When adsorbed ZrCl4 on clean TiN(100) (molecular adsorption, coverage 0.86 nm⁻²) is calculated with vdW-DF2, the shortest bond from adsorbate Zr to surface N is 2.08 angstrom.